First-principles data

Compound  Case  Theory  Remark  Initial-state ΔBE(Ga 1s) vs. the Ga mean in the defect-free film [eV]  Initial-state chemical shift of the Ga 1s XPS binding energy from the same atom's defect-free value [eV]
low-density a-InGaZnO4 (ρ = 5.53 g/cm³)  Ga atom (bonded to 4 O; 3.75 Å from the defect) at interstitial H (charge +1; as a hydroxyl; nearest metals Ga at 2.4 Å, In at 2.7 Å, Ga at 2.8 Å, Zn at 2.9 Å and Ga at 2.9 Å)  r2SCAN  not checked against measurements; a learned potential made the glass; without the cell's charged background, about 0.2 eV higher per unit of positive charge; with the core hole its sign may differ  0.30  0.04